Computed values

DFT-PBE predicts that MnFe2Co (No. 10) (-2% equibiaxial strain in (001)) has a volume of 11.1 Å3/atom.
RPBE predicts that ScYN2 (No. 123) has a volume of 13.5 Å3/atom.
MACE-MPA-0+D3(BJ) (machine-learned potential) predicts that Sc3GaAlN5 (No. 107) (+0.75% equibiaxial strain in (001)) has a volume of 10.6 Å3/atom.
DFT-PBEsol gives CdZn2O3 (No. 8) a volume of 13.2 Å3/atom.
DFT-PBEsol predicts that Hg4SSe3 (No. 156) (-1.2% equibiaxial strain in (0001)) has a volume of 27.8 Å3/atom.
PET-OMat-S+D3(BJ) (machine-learned potential) gives Li3CuO3 (No. 136) (-1.5% equibiaxial strain in (001)) a volume of 9.3 Å3/atom.
DFT (LDA) predicts that B3N2P (P63/mmc) has a volume of 10.9 Å3/atom.
DFT-PBEsol predicts that AgAlAs2P2 (No. 5) (at 1.5 GPa) has a volume of 19.8 Å3/atom.